Calculated properties

Crystal; Space group; Case; Theory; Mean bond length at the Co site for 2-fold coordination [angstrom]; Mean bond length at the Rh site for 2-fold coordination [angstrom]
Sr2La2CoRh; C2/m; 2 + 2 superlattice; r2SCAN; 2.516; 2.833